Computed values

When Bi2Sb2Se3Te3 (space group R-3m) (R-3m order with 20% unlike pairs) is calculated with r2SCAN+D3(BJ), the energy measured from that of the R-3m ordering with an unlike-pair fraction of 0% is 6.595 meV atom⁻¹.